cubic AgTeF₆ (space group Fm3̄m, No. 225), neutral F-site vacancy (V_F), 32-atom simulation cell, with respect to the elemental phases
functional: DFT-LDA
remark: doubtful: it includes the strain energy of another functional's geometry
defect formation enthalpy ΔHf: 2.4 eV

tetragonal TaRh (space group P4/nmm, No. 129), Ta-site Mo (Mo_Ta), 1 out of 16
functional: PET-OMat-S (machine-learned potential)
ΔE_sub: 0.7 eV

rhombohedral RaRhF₆ (space group R3̄m, No. 166)
functional: r2SCAN meta-GGA
unit-cell parameter a: 7.601 angstrom
lattice parameter c: 7.332 angstrom
density: 6.016 g cm⁻³
mean distance to the closest neighbouring atom: 2.034 angstrom
shortest nearest-neighbor distance: 1.917 angstrom

KPb2C2O6F (space group P63/mmc), sheet, 1 layer
functional: TASK
harmonic mean of the directional hole effective masses: 2.115 m_0